Computed values

With r2SCAN+U, we obtain for tetragonal FeCoAc2O6 [No. 123] a net magnetization of 0.00 Bohr magnetons per atom.

With r2SCAN+rVV10, we obtain for rhombohedral YCe3Cs4S8 [No. 166] a net magnetization of 0.06 Bohr magnetons per atom.

Calculations on orthorhombic ZnGd2BaO5 [No. 62] with r²SCAN yield a net magnetization of 0.00 Bohr magnetons per atom.

With r²SCAN, we obtain for hexagonal KNpO5C [No. 194] a net magnetization of 0.00 Bohr magnetons per atom.

Calculations on tetragonal Al5Rh4Ti [No. 123] with r²SCAN yield a net magnetization of 0.00 Bohr magnetons per atom.

Calculations on Fe3C [R-3c] with r²SCAN yield a net magnetization of 1.74 Bohr magnetons per atom. Experimentally, Fe3C (cementite, Pnma) has a saturation moment per atom of 1.2 μB (291 K, average per Fe atom at 18 C).

With r²SCAN, we obtain for tetragonal Co3Fe [No. 123] a net magnetization of 2.14 Bohr magnetons per atom.

With r2SCAN+U, we obtain for Ac2MnSnO6 [C2/m] a net magnetization of 0.00 Bohr magnetons per atom.

With r²SCAN, we obtain for orthorhombic MnVHf [No. 38] a net magnetization of 0.00 Bohr magnetons per atom.

With r2SCAN+rVV10, we obtain for monoclinic FeFrP [No. 12] a net magnetization of 0.00 Bohr magnetons per atom.

With r2SCAN+rVV10, we obtain for Tl2Bi2US6 [C2/m] a net magnetization of 0.00 Bohr magnetons per atom.

Calculations on orthorhombic C3H8CoN2O6 [No. 19] with r2SCAN+U+rVV10 yield a net magnetization of 0.00 Bohr magnetons per atom.

Calculations on trigonal V3Rb6Br14 [No. 143] with r2SCAN+U+rVV10 yield a net magnetization of 0.30 Bohr magnetons per atom.

Calculations on orthorhombic FeYGe2 [No. 62] with r²SCAN yield a net magnetization of 0.00 Bohr magnetons per atom.

With r²SCAN, we obtain for LaHfGe [I4/mmm] a net magnetization of 0.54 Bohr magnetons per atom.

Calculations on tetragonal ZnMn2V [No. 123] with r²SCAN yield a net magnetization of 0.94 Bohr magnetons per atom.

Calculations on monoclinic Fe5Mn [No. 8] with r²SCAN yield a net magnetization of 2.94 Bohr magnetons per atom.

With r2SCAN+rVV10, we obtain for monoclinic UAg2Sr2Se5 [No. 12] a net magnetization of 0.00 Bohr magnetons per atom.

Calculations on orthorhombic chromium arsenate [No. 65] with r2SCAN+U yield a net magnetization of 0.00 Bohr magnetons per atom.

Calculations on HfTiZn2 [P4/mmm] with r²SCAN yield a net magnetization of 0.00 Bohr magnetons per atom.

Calculations on tetragonal Al2Ir2CoTi2Mg [No. 115] with r²SCAN yield a net magnetization of 0.00 Bohr magnetons per atom.

With r2SCAN+U, we obtain for monoclinic CeTl3F6 [No. 14] a net magnetization of 0.10 Bohr magnetons per atom.

Calculations on monoclinic Cu3CeCl8 [No. 12] with r2SCAN+rVV10 yield a net magnetization of 0.08 Bohr magnetons per atom.

With r²SCAN, we obtain for cubic Fe3Mn [No. 225] a net magnetization of 2.92 Bohr magnetons per atom.